{"compound": "SnGeTi₂O₈", "space_group": "#47", "system": "-0.8% axial strain in the [001] direction", "method": "PBEsol", "average electron effective mass [m0]": 0.53}
{"compound": "HgBr", "space_group": "I4/mmm", "system": "+1.12% shear strain between [110] and [001]", "method": "r2SCAN+D3(BJ)", "average electron effective mass [m0]": 0.35}
{"compound": "BN", "system": "two-dimensional crystal", "method": "PBEsol", "average electron effective mass [m0]": 0.92}
{"compound": "YScAl₂N₄", "space_group": "#25", "system": "-1% (001) biaxial strain", "method": "LDA", "average electron effective mass [m0]": 0.34}
{"compound": "Sc₃AlO₆", "space_group": "#148", "method": "PBEsol", "average electron effective mass [m0]": 2.47}
{"compound": "TiO₂(B)", "space_group": "#12", "method": "GFN1-xTB (tight binding)", "remark": "doubtful", "average electron effective mass [m0]": 2.44, "observed": "TiO2 (anatase, I41/amd): electron mass 1 m_e (approximate)"}
{"compound": "GeS", "system": "two-dimensional crystal, constrained to the GeSe lattice", "method": "LDA", "average electron effective mass [m0]": 0.28}
{"compound": "PbSiCTe", "space_group": "#160", "method": "PBE", "remark": "doubtful: the gap is so narrow that the bands may be inverted", "average electron effective mass [m0]": 0.27}